When the 180° polarization domain wall on (11-20) in wurtzite-structure Al0.583Mg0.208Hf0.208N (armchair 180° wall, one random site decoration, 240 sites) is calculated with PBEsol on r²SCAN+rVV10 geometries (remark: not checked against measurements), the domain wall formation energy (DWE) is 218 mJ/m² and the mean areal energy barrier for flat-wall motion over one step is 147 mJ/m².
When the band of the symmetric Si-H stretch of SiH3 bonded to Si (2 modes per cell) at the reacting site after the step Si2H6(g) → SiH3* + SiH3* (at the two atoms of one dimer (bare Si and bare Si)) on otherwise H-covered Si(001)-2×1 (2.4 nm² cell) is calculated with r²SCAN+rVV10 (remark: the product may have lower forms), the average length of the bonds undergoing the stretching vibration is 1.486 Å and the k∥ (Cartesian, interatomic, along the bond) is 16.5 eV/Å².
We ran DD-PBE0 on a substitutional chlorine impurity (Cl_O) in low-density (5.53 g cm⁻³) amorphous InGaZnO4 (O site coordinated by one Ga (1.86 Å), one Zn (1.94 Å) and two In (2.32, 2.40 Å) in the pristine host, Fermi level at CBM, relative to ½Cl2 and ½O2) (remark: a learned potential made the glass; not checked against measurements; one site in one model; the ion has left its site, so it's more like an interstitial near a neutral vacancy; includes a lasting rearrangement of the glass) and found that its E_f (q = -1) is 2.13 eV.
We ran r²SCAN+rVV10 on a short-circuited capacitor of tetragonal P4mm PbTiO3(001) with Ir-terminated IrAl(001) electrodes (single-domain TiO2-terminated slab, 17 cation layers thick, CsCl-type IrAl constrained to the slab's in-plane lattice, abrupt contacts, polarization directed away from the contact where layer numbering starts) (remark: not checked against measurements; the electrode is strained by up to 8.3%) and found that its out-of-plane polar displacement of cations relative to anions in cation layer 13 is 0.29 Å, its out-of-plane polar displacement of cations relative to anions in cation layer 14 is 0.37 Å, its out-of-plane polar displacement of cations relative to anions in cation layer 15 is 0.28 Å, its out-of-plane polar displacement of cations relative to anions in cation layer 16 is 0.32 Å and its out-of-plane polar displacement of cations relative to anions in cation layer 17 is 0.31 Å.
When an O atom (bonded to 1 Ga and 3 Zn; 3.40 Å from the defect) at interstitial H (charge +1; as a hydroxyl; nearest metals Zn at 2.4 Å, Zn at 2.4 Å, Zn at 2.6 Å, Zn at 2.8 Å and Zn at 2.8 Å) in a-GaZnO (Ga:Zn = 1:5) is calculated with r2SCAN (remark: such values missed their lab check; a learned potential made the glass; includes a lasting rearrangement of the glass), the ¹⁷O QCC (C_Q) is 1.92 MHz and the asymmetry ηQ of the quadrupole coupling tensor is 0.74.
We ran r2SCAN on H on O's site in a stack of orthorhombic Hf0.5Zr0.5O2 between W(001) electrodes with 6.0 more O per nm² (1.2 Å from the electrode's outer plane at interface 1, at a site bonded to 1 W + 2 Zr, 7.5×10¹³ per cm²) (remark: one site in one model; the defect moves or rebonds away from this site; includes another atom's leaving its site; includes a wider rearrangement of the stack; not checked against measurements) and found that its defect formation energy, EF set by the metal electrode, μ from the total energies of the H2 and O2 molecules is 3.54 eV.
When gaseous Y(EtCp) (name: (ethylcyclopentadienyl)yttrium) is calculated with ωB97X-D3(BJ) (remark: a ground state's spin is unsure), the zero-point vibrational energy is 3.842 eV.
When the reaction Ru(cymene)* → Ru(cyclo[C(CH(CH2)(CH3))CHCHC(CH3)CHCH])* + H* on Ru(10-15) (cymene: p-cymene) is calculated with RPBE//rev-vdW-DF2, the activation energy (Ea) relative to the adsorbed reactant state is 0.31 eV.
We ran ωB97M-V//PBE0-D3(BJ) on the gas-phase reaction PMe2(SiMe3) → PMe2 + SiMe3 and found that its bond dissociation energy at 298 K (as an enthalpy) is 305.8 kJ mol⁻¹, its reaction Gibbs energy, ΔrG, at T = 298 K and p = 1 bar is 253 kJ mol⁻¹, its reaction Gibbs energy, ΔrG, at T = 500 K and p = 1 bar is 216 kJ mol⁻¹ and its reaction Gibbs energy, ΔrG, at T = 700 K and p = 1 bar is 180 kJ mol⁻¹.
We ran optB88-vdW//rev-vdW-DF2 on the surface reaction Al(C2H5)3* + TiI4* → Al(C2H5)3I* + TiI3* on the Al-terminated γ-TiAl(110) surface (remark: this method puts whole depositions too far uphill; an adsorbed state has a lower form, perhaps behind a barrier) and found that its ΔE of reaction with adsorbates at infinite separation is -1.27 eV.
When splitting of CHNH* into co-products CH* and NH* on the (111) face of nickel is calculated with optB88-vdW//rev-vdW-DF2 (remark: the same calculation in rev-vdW-DF2 missed its lab check), the activation energy (Ea) relative to the adsorbed reactant state is 0.85 eV.
When Na on Zn's site at the I2 stacking fault on (0001) in ZnO (No. 186) (charge state -1) is calculated with PBEsol on r²SCAN geometries (remark: not checked against measurements), the dopant segregation energy at the site closest to the fault plane, taken from the side of the polar fault with the lower dopant energy, negative values meaning segregation is favored is 0.072 eV and the minimum segregation energy over sites near the planar fault, for the side of the polar fault on which the defect has the lower energy, negative if bound to the fault is 0.027 eV.
When amorphous indium gallium zinc oxide (In:Ga:Zn = 3:1:1 in atomic ratio) with interstitial hydrogen (independent structural model 1 with 168 atoms) is calculated with HISS (remark: a learned potential made the glass; the activation energy is too high, to judge by measurements; the highest saddle's energy is only estimated), the long-range diffusion barrier relative to the most stable site, q = +1 is 1.40 eV.
When an adlayer of SiH on Co/Si-terminated CoSi2(110) (1.21 nm² cell) is calculated with optB88-vdW//rev-vdW-DF2 (remark: not checked against measurements), the average formation energy per adsorbate at a coverage of 0.8 nm⁻², relative to gas-phase SiH4 and H2 is -0.62 eV, the average formation energy per adsorbate at a coverage of 2.5 nm⁻², relative to gas-phase SiH4 and H2 is -0.65 eV, the average formation energy per adsorbate at a coverage of 4.9 nm⁻², relative to gas-phase SiH4 and H2 is -0.65 eV, the average formation energy per adsorbate at a coverage of 7.4 nm⁻², relative to gas-phase SiH4 and H2 is -0.69 eV, the average formation energy per adsorbate at a coverage of 9.9 nm⁻², relative to gas-phase SiH4 and H2 is -0.64 eV and the average formation energy per adsorbate at a coverage of 10.7 nm⁻², relative to gas-phase SiH4 and H2 is -0.57 eV.
When P on Al's site in α-Al2O3 (R-3c) (charge -3, spin 1/2, about C1 symmetry, nucleus: O with 3 Al at 1.78 to 1.92 Å and 1 P at 1.94 Å, 1.94 Å from the atom with the most spin) is calculated with HSE06 (remark: this charge is never the stable one), the smallest-magnitude principal value of the ¹⁷O hyperfine tensor is -17.6 MHz, the ¹⁷O principal hyperfine coupling constant (middle by magnitude) is -19.1 MHz, the ¹⁷O A-tensor eigenvalue of largest magnitude is -43.8 MHz and the core-polarization contribution to the ¹⁷O isotropic hyperfine coupling constant is 5.49 MHz.
We ran PBEsol (partly with r²SCAN force constants) + T-matrix and Boltzmann transport on Li_i in C (No. 227) (q = -1, without phonon-carrier scattering) (remark: the same calculation in r2SCAN missed its lab check on dopants that give free carriers; from a small supercell, whose images affect the defect strongly) and found that its phononic thermal conductivity at 300 K with 1 × 10¹⁷ defects per cubic centimeter is 2310 W/m·K, its lattice thermal conductivity at 300 K for a defect concentration of 1 × 10¹⁸ cm⁻³ is 2230 W/m·K, its phonon thermal conductivity at 300 K and a defect density of 1 × 10¹⁹ cm⁻³ is 1740 W/m·K, its lattice thermal conductivity κL (300 K, 1e20 defects/cm³) is 861 W/m·K and its phononic thermal conductivity at 300 K with 1 × 10²¹ defects per cubic centimetre is 354 W/m·K.
When gaseous Mo(CO)6 (name: hexacarbonylmolybdenum) is calculated with ωB97M-V without VV10//ωB97X-D3(BJ), the dipole moment μ is 0.00 D.
When F_O in baddeleyite-type HfO2 (ground-state structure at each charge state q) is calculated with HSEsol (remark: not checked against measurements), the trap level Et − Ev (-/0) is 5.62 eV, the ∂(ε(0/-1) − E_VBM)/∂P is 22 meV/GPa and the pressure coefficient of the depth of the (0/-1) charge transition level below the conduction band edge is -10 meV/GPa.
When the electron-impact fragmentation of CF2ClI gas into the cation CF2Cl⁺ and the atomic anion I⁻ is calculated with PBE0-D3(BJ)//ωB97X-D3(BJ) (remark: not checked against measurements), the thermodynamic threshold (T = 0 K) is 7.58 eV.
When Li_Al in ScAl3 (No. 221) is calculated with PBEsol on r²SCAN geometries (remark: not checked against measurements), the E_sol(Li), μ_Li = E_bulk(Li), μ_Al = E_bulk(Al) is 0.31 eV.
When Ge_P in InP (ground-state structure at each charge state q) is calculated with HSE06, the principal value of the isotropic elastic dipole tensor, P, for q = -1 and EF = E_VBM (positive = expansive) is 3.1 eV.
We ran r²SCAN on r²SCAN+rVV10 geometries on reacted bis(N,N'-diisopropylacetamidinato)magnesium (turned into C16H36MgN4 (with H2 from the slab, on O)) on α-cristobalite SiO2(101) with 4.9 single silanols per nm² (coverage 0.61 per nm²) (remark: other products may be lower) and found that its vacuum level (VL) shift due to the adsorbate, referenced to the adsorbate-free surface is -1.57 eV.
We ran LAK on r²SCAN geometries on a Ga atom (neighbours O at 1.84, 1.86 and 1.86 Å; nearest metal Ga at 2.61 Å; 3.25 Å from the defect) with the most spin in its sphere at an O vacancy holding one H (charge 0; as H on metal; the missing O was bonded to 1 Ga and 3 Zn; nearest metals Zn at 1.5 Å, Ga at 2.1 Å, Zn at 2.6 Å, Zn at 3.1 Å and Ga at 3.2 Å) in non-crystalline In–Ga–Zn oxide with [In]:[Ga]:[Zn] = 1:3:6 (remark: not checked against measurements; a learned potential made the glass; the isotropic part lacks core polarization; this form is never the stable one in HSE06) and found that its ⁶⁹Ga isotropic HFC constant is 1037 MHz, its ⁶⁹Ga principal hyperfine coupling (smallest in magnitude) is 965 MHz, its intermediate-magnitude ⁶⁹Ga A-tensor principal component is 971 MHz and its principal ⁶⁹Ga hyperfine coupling constant of largest magnitude is 1175 MHz.
When the asymmetric 61.9° grain boundary (1 -5 5)/(-7 -1 1) (Σ17) in fcc Ag is calculated with r2SCAN, the site-to-nucleus distance of the largest interstitial site is 2.40 Å.
We ran r²SCAN+rVV10 on the reconstructed hydroxylated (0001) surface of hexagonal La2O3, carrying OH groups, following adsorption of 6.7 HCl per nm² (1.20 nm² supercell) (remark: a rebuilt layer, which a real surface needn't reach; from a provisional projection) and found that its mean ICOHP of the intact La–O back bonds before modification, for surface La bonded to 1 Cl of the added atoms is -3.22 eV and its mean ICOHP of the intact La–O back bonds after modification, for surface La bonded to 1 added Cl is -3.46 eV.
When the gas-phase dissociative ionization e⁻ + Nb(OEt) → Nb + OEt⁺ (rearranged) + 2 e⁻ is calculated with CCSD(T)//ωB97X-D3(BJ) (remark: not checked against measurements), the thermodynamic threshold (T = 0 K) is 10.64 eV.
When Ru/1H-WS2 free-standing monolayer with one S2 double vacancy, both S atoms of a column removed (one Ru atom) (relaxed adsorption geometry) is calculated with r²SCAN+rVV10 (remark: this method missed its lab check), the perpendicular distance from the mid-plane of the sheet is 1.99 Å.
When a near-interface C dangling bond backed by three Si, SiO2 on the polar faces of 4H-SiC, model 4 (0.8 Å into the 4H-SiC from interface 2, the C face, (000-1), of 4H-SiC against SiO2, total charge 0, reaction: C• + H2 → C-H + H) is calculated with HISS (remark: one path at one site in one model; the reactants have a lower arrangement; the products have a lower arrangement; the same calculation in HSE06 missed its lab check), the reaction energy is -0.32 eV.
We ran HISS + one-dimensional multiphonon theory with HSE06 coupling on interstitial Ag in 4H-SiC (P63mc) (net spin 1 μB at charge 0 and 0 μB at charge -1, in a metastable form at charge 0) (remark: one charge is never the lowest (negative U); such values missed their lab check badly, and real capture can be far faster) and found that its direct multiphonon-emission cross section for conduction-band electron capture at 300 K, q = 0 is 2.7e-17 cm².
When the aqueous cleavage of the Si-O bond of SiF-O at a corner of the cage Si4O6, whose other corners bear H (a cluster model of SiO2) by HF2⁻ (plus 3 explicit H2O, etchant conc. 1 M, proceeding associatively) is calculated with ωB97M-V/C-PCM//B3LYP-D4 (remark: this method missed its lab check), the Δ‡G at 25 °C (greatest increase from the reactants or any preceding local minimum) is 38.6 kJ mol⁻¹ and the log10 of the per-bond transition state theory rate in s⁻¹ at 25 °C in 1 M etchant is 6.0.
When the gas-phase reaction Rh(acac)(chd) + H2 → RhH(chd) + Hacac (acac: acetylacetonato, chd: 1,3-cyclohexadiene) is calculated with ωB97M-V//PBE0-D3(BJ) (remark: not checked against measurements; the saddle lies below the separated products; oxidative addition wasn't searched), the one-step enthalpic barrier at 298 K, measured from the isolated reactants is 107.2 kJ mol⁻¹, the one-step free-energy barrier at T = 298 K and p = 1 bar, measured from the isolated reactants is 137 kJ mol⁻¹, the one-step free-energy barrier at T = 500 K and p = 1 bar, measured from the isolated reactants is 160 kJ mol⁻¹ and the one-step free-energy barrier at T = 700 K and p = 1 bar, measured from the isolated reactants is 184 kJ mol⁻¹.
When Hf(CH3)2 adsorbed on the Si-terminated HfSi(210) surface (b < c < a) is calculated with RPBE//rev-vdW-DF2 (remark: the same calculation in rev-vdW-DF2 missed its lab check), the formation energy with Hf(s), CH4(g) and H2(g) as reference states is 1.22 eV.